Crystal & Case & Functional & Remark & Result \\
\hline
a-SiO$_{2}$ with 4.1 Si-CH$_{3}$ groups/nm² & etch step (*O)2Si(CH3)2 + HCl(g) → (*O)2SiCl(CH3) + CH4(g) (HCl replacing CH3), central Si with r(Si–O) = 1.64, 1.65 Å and r(Si–C) = 1.84, 1.85 Å before reaction, scissile bond 1.84 Å, A$_{cell}$ = 1.45 nm² & rev-vdW-DF2//r²SCAN+rVV10 & not checked against measurements; may include the release of crowding strain; one patch of a glass that a learned potential made; one site of one small amorphous model & ΔE$_{rxn}$ with reactants and products at infinite separation -1.28 eV; relative energy of the adsorbed product state (separated reactants = 0) -1.50 eV; energy required to desorb the volatile reaction product 0.22 eV \\
the reaction cyclo[C(C(C)(CH2))CHCHC(CO)CHCH]* → cyclo[C(CC)CHCHC(CO)CHCH]* + CH2* on Ru(10-11) & - & optB88-vdW//rev-vdW-DF2 & not checked against measurements & reaction energy at infinite separation of the adsorbed species 0.20 eV \\
HCOOH* dissociation to CHOH* and O* on the Mo(110) surface at a Cp precoverage of 2.3 nm⁻² & surface cell area 1.75 nm² & rev-vdW-DF2 & not checked against measurements & reaction energy at infinite separation of the adsorbed species -1.29 eV \\
Br-terminated Si(100)-(2×1), one Br per dimer atom & etch step (*Si)SiBr3 → *SiBr + SiBr2(g) (SiBr2 leaving; once the site has reacted with 2 HBr), 1.18 nm² surface cell & HSE06-D3(BJ)//r²SCAN+rVV10 with a ωB97M-V cluster correction & not checked against measurements; includes the strain of a crowded layer & ΔE$_{rxn}$ (to adsorbed products) 0.03 eV \\
amorphous HfO$_{2}$ with 6.7 OH per 100 Å² of surface & reaction OH* + EtSH → SEt* + H2O (EtSH = ethanethiol), 1.19 nm² supercell & HSE06-D3(BJ)//r²SCAN+rVV10 & not checked against measurements; one patch of a glass that a learned potential made & adsorbed-product state energy with respect to the isolated reactants -0.95 eV; reaction energy between isolated reactants and isolated products -0.12 eV; ΔE$_{r}$ for non-interacting reactants going to non-interacting products, with the surface annealed -0.20 eV; energy cost of desorbing the volatile by-product 0.83 eV \\
W(110) with its terrace covered by 8.0 F per nm² & etch step *WF5 + *F → WF6(g) (the W is an adatom, and takes F from the terrace), 1.13 nm² surface cell & rev-vdW-DF2//r²SCAN+rVV10 & not checked against measurements & ΔE$_{rxn}$ including desorption of the products 2.55 eV; ΔE$_{rxn}$ (to adsorbed products) 1.47 eV; energy of the desorbed gaseous product relative to its adsorbed state 1.08 eV \\
dissociation of adsorbed CH$_{2}$CHCHCHO into adsorbed CH$_{2}$CHCHCO and H on Rh(111) & - & r²SCAN+rVV10//rev-vdW-DF2 & not checked against measurements; the slab's lower magnetic state isn't used & reaction energy at infinite separation of the adsorbed species -0.36 eV \\
CO(ads) → C(ads) + O(ads) on CoSi$_{2}$(110) with Co/Si termination & - & RPBE//rev-vdW-DF2 & not checked against measurements & reaction energy at infinite separation of the adsorbed species 0.16 eV \\